DFT results

harmonic transition-state theory on r²SCAN+rVV10//rev-vdW-DF2 gives *SiI₃ → *SiI₂ + *I on the Co/Si-terminated CoSi₂(110) facet (remark: the same calculation in rev-vdW-DF2 missed its lab check on barriers; no saddle, as the path falls straight to the products) a base-10 logarithm of the forward reaction rate constant in s⁻¹ at 200 °C of 12.5, a base-10 logarithm of the forward reaction rate constant in s⁻¹ at 300 °C of 12.5 and a base-10 logarithm of the forward reaction rate constant in s⁻¹ at 400 °C of 12.5.
PBEsol ΔSCF on r²SCAN+rVV10 geometries gives an O atom (bonded to 2 Ta of the surface) of adsorbed atomic O on clean c-TaN(100) with a distorted structure (adsorbate coverage of 0.65 per nm²) (remark: its lab check passed, but had no case like this; the thin slab distorts; the surface is metastable, as it has a lower form; a lower magnetic state wasn't used; the slab is probably too thin, so it may be 0.4 eV off; a bond of the surface opens) an EB(O 1s) (EF = 0, calibrated to one experimental line) of 530.55 eV.